Simulation summary

With PBE, we obtain for trigonal ordered In0.5Ga0.5Sb (P3m1, no. 156) (-1.5% uniaxial strain along [1-100]) (remark: without LO-TO splitting) an ω_max(Γ) of 196 cm^-1.
With PBEsol, we obtain for rhombohedral LiO2V (R-3m, no. 166) (remark: without LO-TO splitting) an ω_max(Γ) of 608 cm^-1.